First-principles data

amorphous InGaZnO4, O atom (bonded to 1 In, 1 Ga and 1 Zn at 1.84 to 2.07 Å), defect-free, quenched sample 2; HSE06 on r2SCAN geometries (remark: such values missed their lab check; a learned potential made the glass); ¹⁷O quadrupolar coupling constant C_Q 4.61 MHz
amorphous oxide with a metal composition of In:Ga:Zn = 2:1:2, O atom (bonded to 1 In, 1 Ga and 2 Zn; to 1 In, 1 Ga and 1 Zn without the defect; 3.69 Å from the defect) at interstitial H (charge -1; as a hydroxyl; nearest metals Ga at 2.3 Å, In at 2.4 Å, In at 2.6 Å, Zn at 2.7 Å and In at 2.9 Å); LAK on r2SCAN geometries (remark: such values missed their lab check; a learned potential made the glass; metals trap two of the electrons, and in HSE06 such forms are almost never as stable as charge +1); ¹⁷O quadrupolar coupling constant C_Q 2.28 MHz
amorphous oxide with a metal composition of In:Ga:Zn = 4:2:3, O atom (bonded to 1 In and 1 Ga at 1.79 to 2.01 Å), quenched sample no. 4, free of defects; HSE06 on r2SCAN geometries (remark: such values missed their lab check; a learned potential made the glass; the sign means little, as η is near 1); ¹⁷O quadrupolar coupling constant C_Q -5.46 MHz
amorphous oxide with a metal composition of In:Ga:Zn = 1:2:1, O atom (bonded to 2 Ga and 1 Zn at 1.84 to 1.98 Å), quenched sample no. 2, free of defects; LAK on r2SCAN geometries (remark: such values missed their lab check; a learned potential made the glass); ¹⁷O quadrupolar coupling constant C_Q 4.79 MHz
amorphous indium-gallium oxide (3:1 In:Ga), O atom (bonded to 3 In and 1 Ga at 2.07 to 2.26 Å), quenched sample no. 2, free of defects; r²SCAN (remark: such values missed their lab check; a learned potential made the glass); ¹⁷O quadrupolar coupling constant C_Q -2.30 MHz; EFG asymmetry parameter η 0.26
amorphous indium-zinc oxide (1:3 In:Zn), O atom (bonded to 4 Zn; 3.88 Å from the defect) at interstitial H (charge -1; as H on metal; nearest metals Zn at 1.6 Å, Zn at 1.9 Å, In at 2.9 Å, Zn at 3.0 Å and Zn at 3.0 Å); r²SCAN (remark: such values missed their lab check; a learned potential made the glass; usually not the lowest form at this charge); ¹⁷O quadrupolar coupling constant C_Q 2.77 MHz; EFG asymmetry parameter η 0.83
amorphous oxide with a metal composition of In:Ga:Zn = 5:1:6, O atom (bonded to 2 In, 1 Ga and 1 Zn; 3.32 Å from the defect) at interstitial H (charge +1; as a hydroxyl; nearest metals Zn at 2.2 Å, Zn at 2.5 Å, In at 2.6 Å, In at 2.7 Å and Ga at 2.9 Å); HSE06 on r2SCAN geometries (remark: such values missed their lab check; a learned potential made the glass); ¹⁷O quadrupolar coupling constant C_Q -2.87 MHz
amorphous oxide with a metal composition of In:Ga:Zn = 1:1:2, O atom (bonded to 1 In, 1 Ga and 2 Zn at 1.92 to 2.12 Å), quenched sample no. 2, free of defects; LAK on r2SCAN geometries (remark: such values missed their lab check; a learned potential made the glass); ¹⁷O quadrupolar coupling constant C_Q -1.76 MHz
amorphous oxide with a metal composition of In:Ga:Zn = 1:3:2, O atom (bonded to 1 In and 2 Ga at 1.84 to 2.09 Å), quenched sample no. 4, free of defects; LAK on r2SCAN geometries (remark: such values missed their lab check; a learned potential made the glass); ¹⁷O quadrupolar coupling constant C_Q 5.09 MHz
am-Ga2O3, O atom (bonded to 3 Ga; 3.23 Å from the defect) at interstitial H (charge +1; as a hydroxyl; nearest metals Ga at 2.4 Å, Ga at 2.5 Å, Ga at 2.7 Å, Ga at 3.1 Å and Ga at 3.3 Å); LAK on r2SCAN geometries (remark: such values missed their lab check; a learned potential made the glass; includes a lasting rearrangement of the glass); ¹⁷O quadrupolar coupling constant C_Q 5.54 MHz
amorphous In-Ga-Zn oxide (In:Ga:Zn = 2:1:1), O atom (bonded to 4 In; 3.59 Å from the defect) at an O vacancy holding one H (charge +1; as H on metal; the missing O was bonded to 3 In and 1 Zn; nearest metals Zn at 1.9 Å, In at 2.2 Å, In at 2.4 Å, In at 2.6 Å and In at 3.5 Å); HSE06 on r2SCAN geometries (remark: such values missed their lab check; a learned potential made the glass); ¹⁷O quadrupolar coupling constant C_Q 2.99 MHz
amorphous indium-zinc oxide (1:1 In:Zn), O atom (bonded to 3 In and 1 Zn; 3.94 Å from the defect) at interstitial H (charge -1; as a hydroxyl; nearest metals Zn at 2.4 Å, Zn at 2.5 Å, In at 2.5 Å, In at 2.6 Å and In at 2.7 Å); HSE06 on r2SCAN geometries (remark: such values missed their lab check; a learned potential made the glass; it may ionize in a larger cell; metals trap two of the electrons, and in HSE06 such forms are almost never as stable as charge +1; includes a lasting rearrangement of the glass); ¹⁷O quadrupolar coupling constant C_Q 2.83 MHz